Task: estimate the DFT (PBEsol) result for ScNiAl2 in Cmcm, No. 63.
Answer: electron-phonon resistivity at 300 K along the direction of highest conductivity 12.65 μΩ-cm, maximum-to-minimum directional resistivity ratio 2.14, electron-phonon resistivity at 77 K in the Ziman approximation 2.08 μΩ-cm, relative temperature coefficient of the electron-phonon resistivity, d(ln ρ)/dT, at 300 K 0.39 % per K, electron mean free time in the Drude model at 300 K 17.1 fs and unscreened plasma energy ħω_p calculated with the PBEsol functional 3.92 eV

Task: estimate the DFT (PBEsol) result for NaSrCu2P2 in P-3m1.
Answer: electron-phonon resistivity at 300 K along the direction of highest conductivity 8.99 μΩ-cm, maximum-to-minimum directional resistivity ratio 244.68, electron-phonon resistivity at 77 K in the Ziman approximation 1.62 μΩ-cm, relative temperature coefficient of the electron-phonon resistivity, d(ln ρ)/dT, at 300 K 0.39 % per K, electron mean free time in the Drude model at 300 K 24.4 fs and unscreened plasma energy ħω_p calculated with the PBEsol functional 3.86 eV